Calculated properties

the aqueous cleavage of the Si-N bond of Si(NH2)3-NHSiF3 (a cluster model of silicon nitride) by water (3 further explicit waters, in pure water, associative path) was studied in LC-ωPBE-D3(BJ)/SMD//B3LYP-D4 (remark: this method missed its lab check), where its Gibbs energy of the reactant complex relative to the separated reactants (25 °C) equals 14.7 kJ/mol, its Gibbs energy of the first transition state relative to the separated reactants (Si-O forms, 25 °C) equals 79.9 kJ/mol, its Gibbs energy of the first intermediate relative to the separated reactants (adduct, 25 °C) equals 71.9 kJ/mol, its Gibbs energy of the second intermediate relative to the separated reactants (adduct, 25 °C) equals 3.1 kJ/mol, its Gibbs energy of the third transition state relative to the separated reactants (Si-N breaks, 25 °C) equals 76.4 kJ/mol and its Gibbs energy of the product complex relative to the separated reactants (25 °C) equals -48.0 kJ/mol.

Within ωB97M-V/C-PCM//B3LYP-D4, the aqueous cleavage of the Si-O bond of Si(OH)3-OSO2OH (a cluster model of SiO2 in sulfuric acid) by water (helped by H3PO4) (3 further explicit waters, etchant at 1 mol/L, associative path) (remark: this method missed its lab check) is found to have a Gibbs energy of the reactant complex relative to the separated reactants (25 °C) of -19.9 kJ/mol, a Gibbs energy of the first transition state relative to the separated reactants (Si-O forms, 25 °C) of 24.1 kJ/mol, a Gibbs energy of the intermediate relative to the separated reactants (adduct, 25 °C) of 11.1 kJ/mol, a Gibbs energy of the second transition state relative to the separated reactants (Si-O breaks and H transfer, 25 °C) of 4.3 kJ/mol and a Gibbs energy of the product complex relative to the separated reactants (25 °C) of -23.2 kJ/mol.

Within ωB97M-V/C-PCM//B3LYP-D4, the aqueous oxidation of the Si-Si bond of Si(OH)3-SiH3 (a cluster model of silicon) by HO2⁻ (4 further explicit waters, etchant at 1 mol/L, multistep oxidation) (remark: this method missed its lab check) is found to have a Gibbs energy of the reactant complex relative to the separated reactants (25 °C) of -24.8 kJ/mol, a Gibbs energy of the first transition state relative to the separated reactants (Si-O forms, 25 °C) of 13.5 kJ/mol, a Gibbs energy of the intermediate relative to the separated reactants (adduct, 25 °C) of -10.8 kJ/mol, a Gibbs energy of the second transition state relative to the separated reactants (Si-O forms, Si-Si breaks, O-O breaks and H transfer, 25 °C) of 20.7 kJ/mol and a Gibbs energy of the product complex relative to the separated reactants (25 °C) of -574.3 kJ/mol.

Within PBE0-D3(BJ)/SMD//B3LYP-D4, the breaking of the Si-N bond by HF2⁻(aq) in SiN_x modeled as the cluster Si(OH)2F-NHSiH3 (3 further explicit waters, etchant at 1 mol/L, associative path) (remark: this method missed its lab check) is found to have a Gibbs energy of the reactant complex relative to the separated reactants (25 °C) of 3.2 kJ/mol, a Gibbs energy of the first transition state relative to the separated reactants (Si-F forms and H transfer, 25 °C) of 37.2 kJ/mol, a Gibbs energy of the first intermediate relative to the separated reactants (adduct, 25 °C) of 9.0 kJ/mol, a Gibbs energy of the second transition state relative to the separated reactants (2 H transfers, 25 °C) of 25.5 kJ/mol, a Gibbs energy of the second intermediate relative to the separated reactants (adduct, 25 °C) of -3.4 kJ/mol and a Gibbs energy of the third transition state relative to the separated reactants (Si-N breaks, 25 °C) of -1.1 kJ/mol.

Zn–O bond scission in Zn(OH)(H2O)2–OIn(OH)2(H2O) by the OH⁻ ion in water (cluster model of In-, Ga-, Zn- or Sn-based oxides like IGZO or ITO) (3 further explicit waters, etchant at 1 mol/L, hydrolysis) was studied in ωB97M-V/C-PCM//B3LYP-D4 (remark: this method missed its lab check; includes the metal's uptake of water; the metal may hold too few waters; forms with a further bridge, which can be much lower, were left out), where its Gibbs energy of the reactant complex relative to the separated reactants (25 °C) equals -65.7 kJ/mol, its Gibbs energy of the transition state relative to the separated reactants (Zn-O breaks, 25 °C) equals -10.6 kJ/mol and its Gibbs energy of the product complex relative to the separated reactants (25 °C) equals -32.2 kJ/mol.

Within ωB97M-V/SMD//B3LYP-D4, the aqueous cleavage of the Si-Cl bond of SiH2(SiH3)-Cl (a cluster model of silicon after a halogen's etch) by OH⁻ (3 further explicit waters, etchant at 1 mol/L, direct path with no adduct) (remark: this method missed its lab check) is found to have a Gibbs energy of the reactant complex relative to the separated reactants (25 °C) of 28.9 kJ/mol and a Gibbs energy of the product complex relative to the separated reactants (25 °C) of -86.9 kJ/mol.

Within r²SCAN-D4/SMD//B3LYP-D4, the aqueous hydrolysis of the Si-N bond of Si(NHSiH3)(OSiH3)(OH)-NHSiH3 (SiON cluster model) assisted by H3PO4 (3 further explicit waters, etchant at 1 mol/L, associative path) (remark: this method missed its lab check) is found to have a Gibbs energy of the reactant complex relative to the separated reactants (25 °C) of 21.4 kJ/mol, a Gibbs energy of the first transition state relative to the separated reactants (Si-O forms, 25 °C) of 47.9 kJ/mol, a Gibbs energy of the first intermediate relative to the separated reactants (adduct, 25 °C) of 30.9 kJ/mol, a Gibbs energy of the second intermediate relative to the separated reactants (adduct, 25 °C) of 22.2 kJ/mol, a Gibbs energy of the third transition state relative to the separated reactants (Si-N breaks, 25 °C) of 31.1 kJ/mol and a Gibbs energy of the product complex relative to the separated reactants (25 °C) of -36.2 kJ/mol.

the Si(NH2)(OH)2-OSiH3 + F⁻ reaction in water (Si–O cleavage, silicon oxynitride cluster model) (3 further explicit waters, etchant at 1 mol/L, associative path) was studied in PBE0-D3(BJ)/SMD//B3LYP-D4 (remark: this method missed its lab check), where its Gibbs energy of the reactant complex relative to the separated reactants (25 °C) equals 10.7 kJ/mol, its Gibbs energy of the first transition state relative to the separated reactants (Si-F forms, 25 °C) equals 39.6 kJ/mol, its Gibbs energy of the intermediate relative to the separated reactants (adduct, 25 °C) equals 28.7 kJ/mol, its Gibbs energy of the second transition state relative to the separated reactants (Si-O breaks, 25 °C) equals 60.6 kJ/mol and its Gibbs energy of the product complex relative to the separated reactants (25 °C) equals 9.6 kJ/mol.

Within r²SCAN-D4/SMD//B3LYP-D4, F⁻-mediated splitting of Ge(SiH3)2(OH)-SiH3 (SiGe model cluster) at its Ge–Si bond under aqueous conditions (3 further explicit waters, etchant at 1 mol/L, associative path) (remark: this method missed its lab check) is found to have a Gibbs energy of the reactant complex relative to the separated reactants (25 °C) of 17.5 kJ/mol, a Gibbs energy of the first intermediate relative to the separated reactants (adduct, 25 °C) of 36.4 kJ/mol, a Gibbs energy of the second transition state relative to the separated reactants (Ge-Si breaks, 25 °C) of 140.8 kJ/mol, a Gibbs energy of the second intermediate relative to the separated reactants (with the bond broken and a new group on the center, 25 °C) of 129.9 kJ/mol, a Gibbs energy of the third transition state relative to the separated reactants (H transfer, 25 °C) of 127.1 kJ/mol and a Gibbs energy of the product complex relative to the separated reactants (25 °C) of 33.9 kJ/mol.

the aqueous cleavage of the Si-N bond of Si(OH)3-NH2 (a cluster model of silicon nitride) by water (helped by NH4⁺) (3 further explicit waters, etchant at 1 mol/L, associative path) was studied in LC-ωPBE-D3(BJ)/SMD//B3LYP-D4 (remark: this method missed its lab check), where its Gibbs energy of the reactant complex relative to the separated reactants (25 °C) equals 25.0 kJ/mol, its Gibbs energy of the first transition state relative to the separated reactants (Si-O forms and H transfer, 25 °C) equals 35.4 kJ/mol, its Gibbs energy of the first intermediate relative to the separated reactants (adduct, 25 °C) equals 30.7 kJ/mol, its Gibbs energy of the second transition state relative to the separated reactants (2 H transfers, 25 °C) equals 27.0 kJ/mol, its Gibbs energy of the second intermediate relative to the separated reactants (adduct, 25 °C) equals -3.4 kJ/mol and its Gibbs energy of the third transition state relative to the separated reactants (Si-N breaks, 25 °C) equals 13.6 kJ/mol.

the aqueous cleavage of the Si-O bond of Si(OH)-O at a corner of the cube Si8O12, whose other corners bear H (a cluster model of SiO2) by F⁻ (3 further explicit waters, etchant at 1 mol/L, associative path) was studied in ωB97M-V/C-PCM//B3LYP-D4 (remark: this method missed its lab check), where its Gibbs energy of the reactant complex relative to the separated reactants (25 °C) equals -13.3 kJ/mol, its Gibbs energy of the first transition state relative to the separated reactants (Si-F forms, 25 °C) equals 109.2 kJ/mol, its Gibbs energy of the intermediate relative to the separated reactants (adduct, 25 °C) equals -5.0 kJ/mol, its Gibbs energy of the second transition state relative to the separated reactants (Si-O breaks, 25 °C) equals 54.4 kJ/mol and its Gibbs energy of the product complex relative to the separated reactants (25 °C) equals 20.9 kJ/mol.

Within ωB97M-V/C-PCM//B3LYP-D4, the aqueous cleavage of the Si-O bond of Si(OPO(OH)2)(OSiH3)2-OSiH3 (a cluster model of SiO2) by acid hydrolysis with H3O⁺ (3 further explicit waters, etchant at 1 mol/L, associative path) (remark: this method missed its lab check; probably too high, as the hydronium must stay beside the bond) is found to have a Gibbs energy of the reactant complex relative to the separated reactants (25 °C) of 14.3 kJ/mol, a Gibbs energy of the first transition state relative to the separated reactants (Si-O forms, 25 °C) of 63.4 kJ/mol, a Gibbs energy of the first intermediate relative to the separated reactants (adduct, 25 °C) of 57.3 kJ/mol, a Gibbs energy of the second transition state relative to the separated reactants (H transfer, 25 °C) of 68.0 kJ/mol, a Gibbs energy of the second intermediate relative to the separated reactants (adduct, 25 °C) of 67.6 kJ/mol and a Gibbs energy of the third transition state relative to the separated reactants (Si-O breaks and H transfer, 25 °C) of 68.3 kJ/mol.

HCl attack on a GeF3-OSiH3 cluster representing oxidized SiGe with Ge–O bond rupture in aqueous medium (3 further explicit waters, etchant at 1 mol/L, its parts already together, associative path) was studied in PBE0-D3(BJ)/SMD//B3LYP-D4 (remark: this method missed its lab check), where its Gibbs energy of the reactant complex relative to the separated reactants (25 °C) equals 34.3 kJ/mol, its Gibbs energy of the first intermediate relative to the separated reactants (adduct, 25 °C) equals -22.7 kJ/mol, its Gibbs energy of the second transition state relative to the separated reactants (Ge-O forms and H transfer, 25 °C) equals -8.8 kJ/mol, its Gibbs energy of the second intermediate relative to the separated reactants (adduct, 25 °C) equals -22.4 kJ/mol, its Gibbs energy of the third intermediate relative to the separated reactants (adduct, 25 °C) equals -29.6 kJ/mol and its Gibbs energy of the fourth intermediate relative to the separated reactants (adduct, 25 °C) equals -5.7 kJ/mol.

the aqueous cleavage of the B-O bond of [B(OH)3-OSiH3]⁻ (a cluster model of borosilicate glass) by HF with H3O⁺ (3 further explicit waters, etchant at 1 mol/L, its parts already together, dissociative path) was studied in PBE0-D3(BJ)/SMD//B3LYP-D4 (remark: this method missed its lab check), where its Gibbs energy of the reactant complex relative to the separated reactants (25 °C) equals -37.3 kJ/mol, its Gibbs energy of the first transition state relative to the separated reactants (B-O breaks, 25 °C) equals -12.5 kJ/mol, its Gibbs energy of the intermediate relative to the separated reactants (with the bond broken and nothing in its place, 25 °C) equals -53.5 kJ/mol, its Gibbs energy of the second transition state relative to the separated reactants (B-F forms and H transfer, 25 °C) equals -16.4 kJ/mol and its Gibbs energy of the product complex relative to the separated reactants (25 °C) equals -48.0 kJ/mol.

Within LC-ωPBE-D3(BJ)/SMD//B3LYP-D4, the aqueous cleavage of the In-O bond of InF2(H2O)-OIn(OH)2(H2O) (a cluster model of In2O3) by HCl (3 further explicit waters, etchant at 1 mol/L, its parts already together, a path on which the metal first binds the new group) (remark: this method missed its lab check; includes the metal's uptake of water; the metal may hold too few waters; forms with a further bridge, which can be much lower, were left out) is found to have a Gibbs energy of the reactant complex relative to the separated reactants (25 °C) of -104.3 kJ/mol, a Gibbs energy of the first transition state relative to the separated reactants (In-Cl forms, 25 °C) of -56.7 kJ/mol, a Gibbs energy of the intermediate relative to the separated reactants (with the bond whole and a new group other than water on the metal, 25 °C) of -113.8 kJ/mol, a Gibbs energy of the second transition state relative to the separated reactants (In-O breaks, 25 °C) of -64.0 kJ/mol and a Gibbs energy of the product complex relative to the separated reactants (25 °C) of -78.2 kJ/mol.

the Zr(OH)3-NHZr(OH)3 + HF reaction in water (Zr–N cleavage, cluster model of an oxidized Zr nitride surface) (3 further explicit waters, etchant at 1 mol/L, a path on which the metal first binds the new group) was studied in r²SCAN-D4/SMD//B3LYP-D4 (remark: this method missed its lab check; includes the metal's uptake of water; the metal may hold too few waters; forms with a further bridge, which can be much lower, were left out), where its Gibbs energy of the reactant complex relative to the separated reactants (25 °C) equals -138.7 kJ/mol, its Gibbs energy of the first transition state relative to the separated reactants (Zr-F forms, 25 °C) equals -117.5 kJ/mol, its Gibbs energy of the intermediate relative to the separated reactants (with the bond whole and a new group other than water on the metal, 25 °C) equals -168.3 kJ/mol and its Gibbs energy of the product complex relative to the separated reactants (25 °C) equals -222.6 kJ/mol.

the aqueous cleavage of the Zn-O bond of Zn(OH)(H2O)2-OGa(OH)2(H2O) (a cluster model of an oxide of In, Ga, Zn or Sn, such as IGZO or ITO) by oxalic acid (3 further explicit waters, etchant at 1 mol/L, a path on which the metal first binds the new group) was studied in PBE0-D3(BJ)/SMD//B3LYP-D4 (remark: this method missed its lab check; includes the metal's uptake of water; the metal may hold too few waters; forms with a further bridge, which can be much lower, were left out), where its Gibbs energy of the reactant complex relative to the separated reactants (25 °C) equals -49.1 kJ/mol, its Gibbs energy of the first transition state relative to the separated reactants (Zn-O forms, 25 °C) equals -35.0 kJ/mol, its Gibbs energy of the first intermediate relative to the separated reactants (with the bond whole and a new group other than water on the metal, 25 °C) equals -58.6 kJ/mol, its Gibbs energy of the second transition state relative to the separated reactants (Zn-O forms, 25 °C) equals -41.5 kJ/mol, its Gibbs energy of the second intermediate relative to the separated reactants (with the bond whole and a new group other than water on the metal, 25 °C) equals -60.3 kJ/mol and its Gibbs energy of the third intermediate relative to the separated reactants (with the bond whole and a new group other than water on the metal, 25 °C) equals -71.0 kJ/mol.

the aqueous cleavage of the Al-F bond of [AlF(H2O)4-F]⁺ by F⁻ (3 further explicit waters, etchant at 1 mol/L, a path on which the metal first binds the new group) was studied in ωB97M-V/SMD//B3LYP-D4 (remark: this method missed its lab check), where its Gibbs energy of the reactant complex relative to the separated reactants (25 °C) equals -12.8 kJ/mol, its Gibbs energy of the first transition state relative to the separated reactants (Al-F forms, 25 °C) equals 27.1 kJ/mol, its Gibbs energy of the intermediate relative to the separated reactants (with the bond whole and a new group other than water on the metal, 25 °C) equals -38.2 kJ/mol, its Gibbs energy of the second transition state relative to the separated reactants (Al-F breaks, 25 °C) equals 27.3 kJ/mol and its Gibbs energy of the product complex relative to the separated reactants (25 °C) equals -14.3 kJ/mol.

Within PBE0-D3(BJ)/SMD//B3LYP-D4, HF2⁻ attack in water that cleaves the Ge–O bond of Ge(OH)3-OSi(OH)3 (a molecular model of SiGe oxide) (3 further explicit waters, etchant at 1 mol/L, associative path) (remark: this method missed its lab check) is found to have a Gibbs energy of the reactant complex relative to the separated reactants (25 °C) of -8.3 kJ/mol, a Gibbs energy of the first transition state relative to the separated reactants (Ge-F forms, 25 °C) of 14.4 kJ/mol, a Gibbs energy of the intermediate relative to the separated reactants (adduct, 25 °C) of 2.2 kJ/mol, a Gibbs energy of the second transition state relative to the separated reactants (Ge-O breaks and H transfer, 25 °C) of 19.7 kJ/mol and a Gibbs energy of the product complex relative to the separated reactants (25 °C) of -16.3 kJ/mol.

Within LC-ωPBE-D3(BJ)/SMD//B3LYP-D4, hydrolysis of the Si-O bond in Si(OH)3-OB(OH)2 (a borosilicate glass cluster model) by water in aqueous solution (3 further explicit waters, in pure water, associative path) (remark: this method missed its lab check) is found to have a Gibbs energy of the reactant complex relative to the separated reactants (25 °C) of 14.5 kJ/mol, a Gibbs energy of the first intermediate relative to the separated reactants (adduct, 25 °C) of 50.1 kJ/mol, a Gibbs energy of the second transition state relative to the separated reactants (2 H transfers, 25 °C) of 74.2 kJ/mol, a Gibbs energy of the second intermediate relative to the separated reactants (adduct, 25 °C) of 76.9 kJ/mol and a Gibbs energy of the product complex relative to the separated reactants (25 °C) of 16.2 kJ/mol.

Within r²SCAN-D4/SMD//B3LYP-D4, acid hydrolysis of the In–O bond in the In2O3 cluster model InF2(H2O)-OIn(OH)2(H2O) by aqueous H3O⁺ (3 further explicit waters, etchant at 1 mol/L, hydrolysis) (remark: this method missed its lab check; includes the metal's uptake of water; the metal may hold too few waters; forms with a further bridge, which can be much lower, were left out) is found to have a Gibbs energy of the reactant complex relative to the separated reactants (25 °C) of -102.1 kJ/mol, a Gibbs energy of the transition state relative to the separated reactants (In-O breaks, 25 °C) of -54.1 kJ/mol and a Gibbs energy of the product complex relative to the separated reactants (25 °C) of -64.2 kJ/mol.

Within PBE0-D3(BJ)/SMD//B3LYP-D4, the reaction of the OH⁻ anion with Y(OH)F(H2O)–OY(OH)2(H2O) (model compound for Y2O3) that cleaves the Y–O linkage in water (3 further explicit waters, etchant at 1 mol/L, hydrolysis) (remark: this method missed its lab check; includes the metal's uptake of water; the metal may hold too few waters; forms with a further bridge, which can be much lower, were left out) is found to have a Gibbs energy of the reactant complex relative to the separated reactants (25 °C) of -68.8 kJ/mol, a Gibbs energy of the transition state relative to the separated reactants (Y-O breaks, 25 °C) of -37.1 kJ/mol and a Gibbs energy of the product complex relative to the separated reactants (25 °C) of -42.4 kJ/mol.

Within ωB97M-V/C-PCM//B3LYP-D4, the aqueous cleavage of the Si-O bond of Si(CH3)2(CH2OC(O)(C(CH3)(=CH2)))-OCH3 by OH⁻ (3 further explicit waters, etchant at 1 mol/L, associative path) (remark: this method missed its lab check) is found to have a Gibbs energy of the reactant complex relative to the separated reactants (25 °C) of 33.0 kJ/mol, a Gibbs energy of the first transition state relative to the separated reactants (Si-O forms, 25 °C) of 54.5 kJ/mol, a Gibbs energy of the intermediate relative to the separated reactants (adduct, 25 °C) of 41.1 kJ/mol, a Gibbs energy of the second transition state relative to the separated reactants (Si-O breaks, 25 °C) of 48.7 kJ/mol and a Gibbs energy of the product complex relative to the separated reactants (25 °C) of -1.9 kJ/mol.

the HF-induced splitting of the Si–N bond in a water-solvated silicon nitride cluster (Si(NH2)2F-NHSiH3) (1 further explicit water, etchant at 1 mol/L, associative path) was studied in DLPNO-CCSD(T)/CBS//B3LYP-D4 plus ωB97M-V/SMD solvation (remark: this method missed its lab check), where its Gibbs energy of the reactant complex relative to the separated reactants (25 °C) equals 26.3 kJ/mol, its Gibbs energy of the first transition state relative to the separated reactants (Si-F forms, 25 °C) equals 37.3 kJ/mol, its Gibbs energy of the first intermediate relative to the separated reactants (adduct, 25 °C) equals -54.8 kJ/mol, its Gibbs energy of the second transition state relative to the separated reactants (2 H transfers, 25 °C) equals 35.1 kJ/mol, its Gibbs energy of the second intermediate relative to the separated reactants (adduct, 25 °C) equals -18.3 kJ/mol and its Gibbs energy of the third transition state relative to the separated reactants (Si-N breaks, 25 °C) equals -15.8 kJ/mol.

Within ωB97M-V/C-PCM//B3LYP-D4, the aqueous oxidation of the Si-Si bond of Si(SiH3)2(OH)-SiH3 (a cluster model of silicon) by Br2 (3 further explicit waters, etchant at 1 mol/L, one-step oxidation) (remark: this method missed its lab check; a structure keeps a stray imaginary mode) is found to have a Gibbs energy of the reactant complex relative to the separated reactants (25 °C) of 24.0 kJ/mol.

Within PBE0-D3(BJ)/SMD//B3LYP-D4, In–P bond oxidation in In(OH)2(H2O)-PH2 (InP cluster model) by aqueous Br2 (3 further explicit waters, etchant at 1 mol/L) (remark: this method missed its lab check; includes the metal's uptake of water; the metal may hold too few waters) is found to have a Gibbs energy of the reactant complex relative to the separated reactants (25 °C) of -1.2 kJ/mol and a Gibbs energy of the product complex relative to the separated reactants (25 °C) of -290.8 kJ/mol.

Within r²SCAN-D4/SMD//B3LYP-D4, the aqueous cleavage of the Si-Si bond of Si(OSiH3)(SiH3)(OH)-SiH3 (a cluster model of silicon with oxygen) by water (3 further explicit waters, in pure water, associative path) (remark: this method missed its lab check) is found to have a Gibbs energy of the reactant complex relative to the separated reactants (25 °C) of 12.6 kJ/mol, a Gibbs energy of the first intermediate relative to the separated reactants (adduct, 25 °C) of 75.4 kJ/mol, a Gibbs energy of the second transition state relative to the separated reactants (Si-Si breaks, 25 °C) of 77.5 kJ/mol, a Gibbs energy of the second intermediate relative to the separated reactants (with the bond broken and a new group on the center, 25 °C) of 61.1 kJ/mol and a Gibbs energy of the product complex relative to the separated reactants (25 °C) of -93.9 kJ/mol.

Within r²SCAN-D4/SMD//B3LYP-D4, aqueous Si–N cleavage of the Si(NH2)2(OH)-NHSiH3 cluster model of SiN_x with water as the reactant and HF as the promoter (3 further explicit waters, etchant at 1 mol/L, associative path) (remark: this method missed its lab check) is found to have a Gibbs energy of the reactant complex relative to the separated reactants (25 °C) of -9.7 kJ/mol, a Gibbs energy of the first transition state relative to the separated reactants (Si-O forms, 25 °C) of 12.6 kJ/mol, a Gibbs energy of the first intermediate relative to the separated reactants (adduct, 25 °C) of -7.3 kJ/mol, a Gibbs energy of the second intermediate relative to the separated reactants (adduct, 25 °C) of -13.7 kJ/mol, a Gibbs energy of the third transition state relative to the separated reactants (2 H transfers, 25 °C) of 1.7 kJ/mol and a Gibbs energy of the third intermediate relative to the separated reactants (adduct, 25 °C) of -38.1 kJ/mol.

the reaction in which H3PO4 cleaves the B–O bond of the borosilicate glass model fragment B(OH)2-OSi(OH)3 in an aqueous medium (2 further explicit waters, etchant at 1 mol/L, associative path) was studied in ωB97M-V/SMD//B3LYP-D4 (remark: this method missed its lab check), where its Gibbs energy of the reactant complex relative to the separated reactants (25 °C) equals 14.0 kJ/mol, its Gibbs energy of the first transition state relative to the separated reactants (B-O forms, 25 °C) equals 33.1 kJ/mol, its Gibbs energy of the first intermediate relative to the separated reactants (adduct, 25 °C) equals 29.4 kJ/mol, its Gibbs energy of the second intermediate relative to the separated reactants (adduct, 25 °C) equals 44.9 kJ/mol, its Gibbs energy of the third transition state relative to the separated reactants (B-O breaks, 25 °C) equals 54.2 kJ/mol and its Gibbs energy of the product complex relative to the separated reactants (25 °C) equals 29.2 kJ/mol.

the aqueous cleavage of the Sn-O bond of Sn(OH)3-OZn(OH)(H2O)2 (a cluster model of an oxide of In, Ga, Zn or Sn, such as IGZO or ITO) by H2O2 (keeping its O-O bond) (3 further explicit waters, etchant at 1 mol/L, a path on which the metal first binds the new group) was studied in LC-ωPBE-D3(BJ)/SMD//B3LYP-D4 (remark: this method missed its lab check; includes the metal's uptake of water; the metal may hold too few waters; forms with a further bridge, which can be much lower, were left out), where its Gibbs energy of the reactant complex relative to the separated reactants (25 °C) equals -87.8 kJ/mol, its Gibbs energy of the first transition state relative to the separated reactants (Sn-O forms and H transfer, 25 °C) equals -51.1 kJ/mol, its Gibbs energy of the first intermediate relative to the separated reactants (with the bond whole and a new group other than water on the metal, 25 °C) equals -97.4 kJ/mol, its Gibbs energy of the second transition state relative to the separated reactants (2 H transfers, 25 °C) equals -43.0 kJ/mol, its Gibbs energy of the second intermediate relative to the separated reactants (with the bond whole and a new group other than water on the metal, 25 °C) equals -48.4 kJ/mol and its Gibbs energy of the third transition state relative to the separated reactants (Sn-O breaks, 25 °C) equals -44.2 kJ/mol.

OH⁻-mediated Si–Si scission of SiH(GeH3)2-SiH3 (a cluster representing SiGe) in aqueous medium (3 further explicit waters, etchant at 1 mol/L, associative path) was studied in PBE0-D3(BJ)/SMD//B3LYP-D4 (remark: this method missed its lab check), where its Gibbs energy of the reactant complex relative to the separated reactants (25 °C) equals 31.2 kJ/mol, its Gibbs energy of the first transition state relative to the separated reactants (Si-O forms, 25 °C) equals 57.1 kJ/mol, its Gibbs energy of the first intermediate relative to the separated reactants (adduct, 25 °C) equals 32.9 kJ/mol, its Gibbs energy of the second transition state relative to the separated reactants (Si-Si breaks, 25 °C) equals 68.6 kJ/mol, its Gibbs energy of the second intermediate relative to the separated reactants (with the bond broken and a new group on the center, 25 °C) equals 52.8 kJ/mol and its Gibbs energy of the product complex relative to the separated reactants (25 °C) equals -34.7 kJ/mol.

Within ωB97M-V/SMD//B3LYP-D4, the cleavage of the Si–H bond in the Si(SiH3)(SnH3)(OH)–H cluster model of SiGeSn by OH⁻ in aqueous solution (3 further explicit waters, etchant at 1 mol/L, associative path) (remark: this method missed its lab check) is found to have a Gibbs energy of the reactant complex relative to the separated reactants (25 °C) of -17.6 kJ/mol, a Gibbs energy of the first transition state relative to the separated reactants (Si-O forms, 25 °C) of 33.1 kJ/mol, a Gibbs energy of the first intermediate relative to the separated reactants (adduct, 25 °C) of 10.4 kJ/mol, a Gibbs energy of the second transition state relative to the separated reactants (Si-H breaks, 25 °C) of 37.7 kJ/mol, a Gibbs energy of the second intermediate relative to the separated reactants (with the bond broken and a new group on the center, 25 °C) of 21.3 kJ/mol and a Gibbs energy of the product complex relative to the separated reactants (25 °C) of -84.1 kJ/mol.